First-principles data

crystal, space group, case, method, remark, result, experimental value
PbSe, -, "sheet, -1% uniaxial strain in its plane, at right angles to a shortest lattice vector", rVV10, -, harmonic mean of the directional hole effective masses 0.132 m₀; E(ε) − E(0) 0.578 meV per atom; 2D uniaxial stress σ (positive in tension) -0.326 N/m, -
AlB₃N₄, "Imm2, #44", at 6 GPa, DFT-r2SCAN, doubtful, harmonic mean of the directional hole effective masses 1.106 m₀, -
LaAlGa₂O₆, "R3, #146", -, DFT-PBEsol, -, harmonic mean of the directional hole effective masses 1.947 m₀, -
Li₂TaNbO₆, "C2/c, #15", -, DFT (LDA), doubtful, harmonic mean of the directional hole effective masses 1.647 m₀, -
In₃PAs₂, "I4̄m2, #119", -, mBJ, -, harmonic mean of the directional hole effective masses 0.136 m₀, -
ZnGeO₂, "P4/nmm, #129", -, DFT-r2SCAN, -, harmonic mean of the directional hole effective masses 0.941 m₀, -
AlTaO₄, "C2/m, #12", -, DFT-PBEsol, -, harmonic mean of the directional hole effective masses 2.721 m₀, -
Ti₂N₂O, "Cmc2₁, #36", +2% uniaxial strain parallel to [100], DFT-PBEsol, doubtful, harmonic mean of the directional hole effective masses 1.864 m₀, -
cubic SrTiO₃, -, -, DFT-r2SCAN, -, harmonic mean of the directional hole effective masses 1.151 m₀, -
CdZnSn₂O₆, "R3, #146", (0001)-plane biaxial strain: -2.4%, GLLB-SC, doubtful, harmonic mean of the directional hole effective masses 2.046 m₀, -
Mg₂GeHfO₆, "R3, #146", -, mBJ, doubtful, harmonic mean of the directional hole effective masses 1.642 m₀, -
AgCuO, "Cmcm, #63", (100)-plane biaxial strain: +3%, PBE+D3(BJ), -, harmonic mean of the directional hole effective masses 0.882 m₀, -
GaBP₂, "P6̄m2, #187", -, rSCAN, doubtful, harmonic mean of the directional hole effective masses 0.639 m₀, -
β-Sn₃N₄, -, -, DFT (LDA), -, harmonic mean of the directional hole effective masses 3.508 m₀; Voigt–Reuss–Hill shear modulus 43.77 GPa; E_VRH 118.0 GPa; elastic stiffness constant C11 178.4 GPa; elastic stiffness constant C12 120.2 GPa, "Sn3N4 (γ, spinel, Fd-3m): shear modulus = 64 GPa (nanoindentation)"
PtSn₂S₆, "P3̄m1, #164", -, DFT (LDA), -, harmonic mean of the directional hole effective masses 1.647 m₀, -
Al3NP2, P3m1, -, DFT-r2SCAN, -, harmonic mean of the directional hole effective masses 0.397 m₀, -
ScGa₃O₆, "Cm, #8", -, mBJ, doubtful, harmonic mean of the directional hole effective masses 2.829 m₀, -
Al4PAs3, Cm, on the lattice of Ga4PAs3, LAK, -, harmonic mean of the directional hole effective masses 0.361 m₀, -
Zn2SSe, Cm, -, DFT-PBEsol, -, harmonic mean of the directional hole effective masses 0.340 m₀, -
γ-Ca₂SiO₄, -, (100)-plane biaxial strain: +1%, DFT-PBEsol, -, harmonic mean of the directional hole effective masses 3.495 m₀; E(ε) − E(0) 1.320 meV per atom; ⟨σ∥⟩ (tension positive) 1.692 GPa, -
Mo2Se3Te, P3m1, +1.5% biaxial strain in the (0001) plane, PBE+D3(BJ), -, harmonic mean of the directional hole effective masses 0.985 m₀; E(ε) − E(0) 5.765 meV per atom; ⟨σ∥⟩ (tension positive) 2.892 GPa, -
TiSiC₂, "P3m1, #156", -, DFT-r2SCAN, -, harmonic mean of the directional hole effective masses 0.662 m₀, -
BaSrHf₂O₆, "Fm3̄m, #225", -, DFT-PBE, doubtful, harmonic mean of the directional hole effective masses 1.221 m₀, -
Ge₂PBr, -, "two-dimensional crystal, uniaxial strain εxx = +2.4%, x ∥ shortest lattice vector", DFT-PBE, -, harmonic mean of the directional hole effective masses 0.384 m₀; E(ε) − E(0) 3.463 meV per atom; 2D uniaxial stress σ (positive in tension) 2.105 N/m, -